Calculated properties

HSEsol predicts that AuCd-type PtMo ((001) biaxial strain, ε = -1.5%) has a calculated bandgap energy of 0.00 eV.

r2SCAN meta-GGA predicts that Ag2ClI [#156] has a calculated bandgap energy of 1.37 eV.

r2SCAN meta-GGA gives InKSe [#63] a calculated bandgap energy of 0.26 eV.

r²SCAN50 gives Pb2Rb2AsP [#160] a calculated bandgap energy of 1.98 eV.

r2SCAN meta-GGA predicts that SnNiLa2 [#62] has a calculated bandgap energy of 0.00 eV.

B3PW91 gives TiCs2F2Br4 [#12] a calculated bandgap energy of 3.18 eV.

HSEsol predicts that AlPdZrLi [#131] has a calculated bandgap energy of 0.00 eV.

r2SCAN meta-GGA predicts that Zr4Te5S [C2/m] (+1.5% biaxial strain in the (010) plane) has a calculated bandgap energy of 0.00 eV.

HISS gives Ge2H12Al2N2 [P21/c] a calculated bandgap energy of 4.87 eV.

DFT (PBEsol) predicts that Cu8Ag [#162] (uniaxial [1-100] strain of +1%, laterally clamped) has a calculated bandgap energy of 0.00 eV.

sX-LDA predicts that Al2NP [#31] has a calculated bandgap energy of 0.51 eV.

BEEF-vdW gives Tl5Ir2Ba [#71] a calculated bandgap energy of 0.00 eV.

M08-SO predicts that krypton [#225] (pressurized to 6 GPa) has a calculated bandgap energy of 10.73 eV. In the lab, Kr (solid, Fm-3m) at ambient pressure shows a band gap of 11.7 eV (20 K, optical absorption).

HSE06+D3(BJ) predicts that C11H20N2Te3 [#1] has a calculated bandgap energy of 1.90 eV.

HSE06 hybrid DFT predicts that LuCaLiF6 [#143] (ε_[1-100] = +0.8%, uniaxial) has a calculated bandgap energy of 10.24 eV.

r2SCAN meta-GGA gives Sn3MgPbSe2Te3 [#38] ((001) biaxial strain, ε = -1%) a calculated bandgap energy of 0.25 eV.

r²SCAN0 gives Ba3OS2 [#164] (ordered, space group P-3m1, 33% unlike pairs) a calculated bandgap energy of 3.99 eV.

r2SCAN meta-GGA predicts that NbCr3Al2C2 [P3m1] has a calculated bandgap energy of 0.00 eV.

AM05 predicts that AgGaSnSe4 [Imma] has a calculated bandgap energy of 0.00 eV. When AgGaSnSe4 (tetragonal) is measured, the band gap is 1.7 eV.

DD-RSH-CAM gives antimony sulfide bromide [#156] a calculated bandgap energy of 1.92 eV. Experiment gives SbSBr (SbSI type, Pnma) a band gap of 2.22 eV.

DFT (PBEsol) predicts that Zn3Ni4Fe [#123] ((001) biaxial strain, ε = -1%) has a calculated bandgap energy of 0.00 eV.

rSCAN predicts that rock-salt vanadium(III) nitride [#225] has a calculated bandgap energy of 0.00 eV. Measurements on VN (Fm-3m) find a band gap of 0 eV (NaCl type, a metal, no gap).

SCAN+rVV10 gives MgCdZn2S4 [I-42m] (+2.25% biaxial strain in the (001) plane, other dimensions held) a calculated bandgap energy of 2.30 eV.

r2SCAN meta-GGA predicts that MgPbIn2Cl6 [#148] has a calculated bandgap energy of 3.13 eV.